First-principles data

Formula; Symmetry; System; Method; Remark; Result
RhCu8; I4/mmm; Ag substituting for Cu (next to 10 Cu and 2 Rh), 1 in 24; r²SCAN; -; electronic density of states near the Fermi level (within about 0.4 eV) 0.440 states/eV per atom
(001)-oriented Cd4HgO5 surface; I4/m; 7.1 Å slab; N12; doubtful; workfunction 4.82 eV